Computed values

compound & space group & functional & volume per atom [Å³ per atom] \\
\hline
Hg3ZnSTe3 & R3m, No. 160 & Stillinger-Weber (force field) & 29.9 \\